ωB97M-V//ωB97X-D3(BJ) run on gaseous Mn(iPr-amd)2⁺, cation of: bis(N,N'-diisopropylacetamidinato)manganese finished: spin multiplicity of the ground state = 5
ωB97M-V//ωB97X-D3(BJ) run on gaseous MoClI4 finished: ground-state spin multiplicity = 2
ωB97M-V//ωB97X-D3(BJ) run on gaseous Cr(CO)5(SMe2)⁺, cation of: pentacarbonyl(dimethyl sulfide)chromium finished: spin multiplicity of the ground state = 2
ωB97M-V//ωB97X-D3(BJ) run on gaseous PtF(acac)⁻, anion of: (acetylacetonato)fluoroplatinum finished: spin multiplicity of the ground state = 2
ωB97M-V//ωB97X-D3(BJ) run on gaseous Cu(CH3C(O)CHC(CH2)O)(P(CH3)3) finished: ground-state spin multiplicity = 2
ωB97M-V//ωB97X-V run on gaseous Re(C2H5)Cl4 finished: ground-state spin multiplicity = 3